Q: What does rev-vdW-DF2 give for a bilayer of α-In2Se3-type In2S3 (fourfold side down) in AbBcA CaAbC stacking (sites labeled bottom to top, uppercase for anions and lowercase for cations) (remark: not checked against measurements; rough, as the gap is nearly or fully closed; a layer's own planes slip at some shifts, so it may keep its form only by symmetry; sensitive to the choice of valence shells)?
A: The energy relative to AbBcA BcCaB stacking is 5 meV per unit cell and the van der Waals gap (distance between facing atomic planes) is 2.988 angstrom.

Q: What does optB86b-vdW give for a bilayer of α-In2Se3-type Ga2S3 (fourfold side down) in AbBcA CaAbC stacking (sites lettered from the bottom, anions in capitals) (remark: not checked against measurements; sensitive to the choice of valence shells)?
A: The energy relative to AbBcA BcCaB stacking is 5.19 meV per unit cell and the van der Waals gap (distance between facing atomic planes) is 3.130 angstrom.